When Ni2SiP (Pmn21) is calculated with DFT (r2SCAN), the net moment is 0.00 μB per atom.

In experiments on Li2SiO3 (Cmc21), the formation enthalpy is -1649.5 kJ/mol (orthorhombic, 298.15 K). When orthorhombic lithium metasilicate (Cmc2$_{1}$, orthorhombic) is calculated with PBE0, the energy of formation is -2.64 eV per atom.

We ran vdW-DF-cx on rhombohedral rubidium rhodium tin bromide (RbRhSnBr$_{6}$) (R3, rhombohedral) and found that its density is 4.93 g/cm³.

We ran DFT (r2SCAN) on tetragonal silver tungsten sulfide (P$\bar{4}$2c, tetragonal) and found that its density is 4.31 g/cm³, its energy above competing phases is 76 meV/atom and its cohesive energy is 4.02 eV/atom.